First-principles data

VPt4 (I4/m), (301)-oriented surface by r2SCAN → surface energy γ 2.0 J/m^2
VPt8 (I4/mmm), (411)-oriented surface by r2SCAN → surface energy γ 1.9 J/m^2
NaLiS (P4/nmm), (101)-oriented surface by r2SCAN → surface energy γ 0.5 J/m^2
Mn6RhPt (P4/mmm), (111)-oriented surface by r2SCAN → surface energy γ 1.9 J/m^2
C7H2N2S2F3 (P-1), (012)-oriented surface by r²SCAN+rVV10 → surface energy γ 0.1 J/m^2
Ag3ZrTe4 (Pm), (100) surface by r2SCAN → surface energy γ 0.1 J/m^2
MnFeB3 (Cmcm), (131)-oriented surface by r2SCAN → surface energy γ 1.9 J/m^2
K2Na4Be2O5 (P42/mnm), (101) surface by r2SCAN → surface energy γ 0.7 J/m^2